Simulation summary

AgCu2Ti3S8 (space group R-3m, #166) by DFT-PBEsol -> second-order elastic constant C33 152.3 GPa, second-order elastic constant C44 16.56 GPa, Γ-point frequency of the computational cell's topmost phonon branch 389.3 cm⁻¹, alloy formation enthalpy from the R-3m parent compounds Ti3Cu3S8 and Ti3Ag3S8 -0.471 meV atom⁻¹, polycrystalline Poisson's ratio ν (Hill average) 0.373, polycrystalline longitudinal sound velocity 5.551 km s⁻¹
Y2Rh2Zn (space group C2/c), (100) surface, 9.5 Å film by PET-OMAD-S (machine-learned potential) -> surface energy per unit area 1.34 J m⁻²
CuPd2La2 (space group C2/m, #12), Zn on the Cu site, 1 in 6 by DFT-HSE06 -> average DOS within approximately ±0.4 eV of the Fermi level 0.577 states/eV per atom
CdPb3SSe3 (space group P1, #1), Ag on the Cd site, 1 in 4 by DFT-HSE06 -> calculated max. energy gap near E_F 1.204 eV, calculated HOMO-LUMO gap 0.000 eV
ScCaSe2 (space group P4/nmm, #129), (100)-oriented surface, 9.9 Å film by DFT-HSE06 (remark: doubtful: it includes the strain energy of another functional's geometry) -> surface energy per unit area 0.79 J m⁻²
hashemite (barium chromate), (100)-oriented surface, 13.5 Å film by rev-vdW-DF2 (remark: doubtful: it includes the strain energy of another functional's geometry) -> surface energy per unit area 0.67 J m⁻²
ordered Mg0.5Hg0.5Se (space group Pmn21, #31), neutral Se-site vacancy (next to 3 Hg and 1 Mg), 32-atom cell, from the pure elements by DFT-HSE06 (remark: doubtful: it includes the strain energy of another functional's geometry) -> E_f 2.09 eV
InZr2N (space group Cmcm, #63), (001)-oriented surface, 6.9 Å film by DFT-r2SCAN -> workfunction 3.47 eV
Ni3Rb2S4 (space group Fmmm, #69), (110)-oriented surface, 5.0 Å film by DFT-PBEsol -> workfunction 3.06 eV
BaNiGe2 (space group R-3m) by DFT-PBEsol -> compression modulus 73 GPa
GaPt2La (space group P63/mmc, #194), (10-10)-oriented surface, 15.2 Å film by DFT-HSE06 -> calculated E_g 0.00 eV
Mg4Ca3 (space group P63/m, #176), (10-10)-oriented surface, 8.1 Å film by DFT (LDA) -> workfunction 2.99 eV
Pt4Ag2SeS5 (space group Cm) by DFT-r2SCAN -> hole effective mass m_h* harmonically averaged over directions 0.673 mₑ, VRH shear modulus G 23.29 GPa, Young's modulus E in the Hill approximation 62.73 GPa, alloy formation enthalpy from the P-3m1 parent compounds Pt2AgSe3 and Pt2AgS3 3.270 meV atom⁻¹, polycrystalline Poisson's ratio ν (Hill average) 0.347, polycrystalline longitudinal sound velocity 3.332 km s⁻¹
Zr2N2Te (space group P63/mmc, #194), (11-20)-oriented surface, 5.5 Å film by r2SCAN+SOC (remark: doubtful: it includes the strain energy of another functional's geometry) -> surface energy per unit area 1.05 J m⁻²
Mo3TiZr2N6 (space group P312, #149), neutral Zr-site vacancy (site 1 of 2), 36-atom cell, from the pure elements by DFT-r2SCAN -> E_f 2.82 eV
Al4Cu2Co (space group C2/m, #12), (100)-oriented surface, 12.5 Å film by DFT-PBEsol -> workfunction 4.19 eV